{"compound": "hydroxylated cubic bixbyite In2O3(111) (3.4 bridging OH/nm²)", "system": "surface In atom (bonded to 5 O, and to Cl of the adsorbate; 1.3 Å below the adsorbate-free surface's top heavy atom) beside reacted HCl (split into Cl (on In) and H (on O)), surface coverage 0.56 nm⁻²", "method": "PBEsol ΔSCF on r²SCAN+rVV10 geometries", "remark": "its lab check passed, but had no case like this; its calibration, in a metal, may not carry over; other products may be lower", "core-level In 3d5/2 binding energy (from the vacuum level of the adsorbate-free surface, calibrated to one measured line) [eV]": 448.70}
{"compound": "bare, unpassivated (110) InAs", "system": "surface In atom (bonded to 3 As, and to C of the adsorbate; 0.1 Å below the adsorbate-free surface's top heavy atom) beside the adsorbed product of the step ZnEt2 → ZnEt* + Et*, surface coverage 0.64 nm⁻²", "method": "HSE06 ΔSCF on r²SCAN+rVV10 geometries", "remark": "its lab check passed, but had no case like this; its calibration, in a metal, may not carry over; the product may have lower forms", "core-level In 3d5/2 binding energy (from the vacuum level of the adsorbate-free surface, calibrated to one measured line) [eV]": 448.72}